Calculated properties

Calculations on cubic Laves phase LuCo2 (Fd-3m, no. 227) with r²SCAN yield a colour parameter L* of 81, a color coordinate a* of -5, a color parameter b* of 1 and a C* of 5. Calculations on Sr2Sc2Bi2As (I4/mmm, no. 139) with r2SCAN+rVV10 yield a colour parameter L* of 69, a color coordinate a* of 0.00, a color parameter b* of -5 and a C* of 5. With r²SCAN, we obtain for La3RuPd2 (P4/mmm) a colour parameter L* of 79, a color coordinate a* of 0.00, a color parameter b* of 4 and a C* of 4. With r2SCAN+rVV10, we obtain for Y4AsTe2Se (P2/m, no. 10) a colour parameter L* of 55, a color coordinate a* of 6, a color parameter b* of 2 and a C* of 7. With r²SCAN, we obtain for AcURu2 (R-3m, no. 166) a colour parameter L* of 79, a color coordinate a* of 1, a color parameter b* of 3 and a C* of 3. Calculations on La2Pt4Ga3Ge (P-4m2, no. 115) with r²SCAN yield a colour parameter L* of 76, a color coordinate a* of 6, a color parameter b* of 3 and a C* of 7. Calculations on MoPd14Cu (P4/mmm, no. 123) with r²SCAN yield a colour parameter L* of 87, a color coordinate a* of 1, a color parameter b* of 4 and a C* of 4. With r²SCAN, we obtain for Mg2Ag3Au2 (C2/m, no. 12) a colour parameter L* of 92, a color coordinate a* of 0.00, a color parameter b* of 10 and a C* of 10. With r²SCAN, we obtain for Nb8Pt (I4/mmm, no. 139) a colour parameter L* of 84, a color coordinate a* of 1, a color parameter b* of 6 and a C* of 6. Calculations on NiPdTe3 (Cmc21, no. 36) with r²SCAN yield a colour parameter L* of 82, a color coordinate a* of 2, a color parameter b* of 6 and a C* of 6. Calculations on Hf2Rh4Pt2B (I4/mmm, no. 139) with r²SCAN yield a colour parameter L* of 76, a color coordinate a* of 2, a color parameter b* of -3 and a C* of 3. Calculations on Li2CdSn (Fm-3m) with r²SCAN yield a colour parameter L* of 90, a color coordinate a* of -1, a color parameter b* of 0.00 and a C* of 1. With r²SCAN, we obtain for Y4SiAs2S (P2/m, no. 10) a colour parameter L* of 65, a color coordinate a* of 0.00, a color parameter b* of 1 and a C* of 1. With r²SCAN, we obtain for Y2RhZn2 (C2/c, no. 15) a colour parameter L* of 77, a color coordinate a* of 2, a color parameter b* of -1 and a C* of 2. With r²SCAN, we obtain for SrCaMgIn (F-43m, no. 216) a colour parameter L* of 84, a color coordinate a* of -3, a color parameter b* of -2 and a C* of 4. With r²SCAN, we obtain for CaZnGa6 (P4/mmm, no. 123) a colour parameter L* of 85, a color coordinate a* of -1, a color parameter b* of 2 and a C* of 2.